Within HSE06 (relaxed in HSE06), a doubly H-occupied O vacancy in amorphous indium zinc oxide (In/Zn = 2/1) (averaged over sites) (remark: a learned potential made the glass; not checked against measurements; in r2SCAN it would probably ionise first at some sites) is found to have an easiest single-hop barrier for hydrogen migration among the metal cations, charge state 0 of 0.92 eV. Within HSE06 hybrid DFT, O vacancy in low-density a-InGaZnO4 (density 5.53 g/cm³) (average over 4 sites, each O site surrounded by 2 In + 1 Ga) (remark: a learned potential made the glass; not checked against measurements) is found to have a lowest vacancy hopping barrier for a single hop in the +2 charge state of 0.65 eV. Within HISS, an O vacancy holding one H in amorphous In-Ga-Zn oxide (In:Ga:Zn = 3:2:1) (mean over sites) (remark: a learned potential made the glass; not checked against measurements; in r2SCAN it would probably ionise first at some sites) is found to have an E_a,min of the single hop from H on metal to hydroxyl, q = +1 of 1.50 eV and an easiest single-hop barrier for hydrogen migration among the metal cations, charge state +1 of 1.66 eV. Within HISS, H_i defect in amorphous In-Ga-Zn oxide, cation ratio In:Ga:Zn = 1:4:1 (averaged over sites) (remark: a learned potential made the glass; not checked against measurements; in r2SCAN it would probably ionise first at some sites) is found to have an easiest single-hop barrier for hydrogen migration among the metal cations, charge state -1 of 0.99 eV.